Simulation summary

When the (001) Cu₃Ni surface [No. 59] (12.9 Å slab) is calculated with DFT (PBEsol) (remark: doubtful), the DOS within ~0.2 eV of E_F is 0.440 states/eV per atom.

When the (0001) Nb₃C₂ surface [No. 167] (12.5 Å slab) is calculated with DFT (r2SCAN), the DOS within ~0.2 eV of E_F is 0.485 states/eV per atom.

We ran HSE12s on the (101) Ir₄Sc₂Mg₂B surface [No. 139] (14.0 Å slab) and found that its DOS within ~0.2 eV of E_F is 0.193 states/eV per atom.

We ran DFT (LDA) on the (100) Ga₂CuPdCa surface [No. 119] (6.4 Å slab) (remark: doubtful) and found that its DOS within ~0.2 eV of E_F is 0.520 states/eV per atom.